Calculated properties

HSE gives the yttrium–zirconium complex (Y_Hf–Zr_Hf) in ferroelectric orthorhombic HfO₂ (charge 0, spin 1/2, about C1 symmetry, nucleus: Zr with 7 O at 2.04 to 2.25 Å, part of the defect, 4.38 Å from the atom with the most spin) (remark: the electron may be partly the host's own) a net spin on the atom (in its Voronoi cell) of 0.000 electrons.
HSE predicts that the magnesium–tantalum complex (Mg_Hf–Ta_Hf) in HfZrO₄ (Pc, #7) (polar orthorhombic phase, Hf and Zr in alternate (001) planes, charge 0, spin 1/2, about C1 symmetry, nucleus: Ta with 7 O at 1.87 to 2.26 Å, part of the defect, 3.76 Å from the atom with the most spin) has a net spin on the atom (in its Voronoi cell) of 0.000 electrons and a net s spin on the atom (in its PAW sphere) of -0.001 electrons.
DD-PBE0 on HSE06 geometries gives Cd on Ga's site next to interstitial H in zinc-blende GaP (F-43m) (charge -1, spin 1/2, about C3v symmetry, nucleus: Ga with 4 P at 2.33 to 2.37 Å, 7.75 Å from the atom with the most spin, mean of 3 alike) (remark: this charge is never the stable one) a net spin on the atom (in its Voronoi cell) of 0.009 electrons.
PBEsol on HSE06 geometries gives a beryllium dopant on a carbon site (Be_C) in 4H-SiC (P6₃mc, #186) (4H polytype, charge +1, spin 3/2, on the quasi-cubic site of C, about C3v symmetry, nucleus: Si with 3 C at 1.85 Å and 1 Be at 2.11 Å, 2.11 Å from the atom with the most spin) (remark: this charge is never the stable one) a net spin on the atom (in its Voronoi cell) of 0.208 electrons.
r2SCAN on HSE06 geometries predicts that the gold–iron complex (Au_Si–Feᵢ) in Si-I (charge -1, spin 2, about Cs symmetry, nucleus: Si with 3 Si at 2.34 to 2.39 Å, 1 Au at 2.44 Å and 1 Fe at 2.63 Å, 2.63 Å from the atom with the most spin, mean of 2 alike) (remark: the ground state is unsure) has a net spin on the atom (in its Voronoi cell) of 0.152 electrons.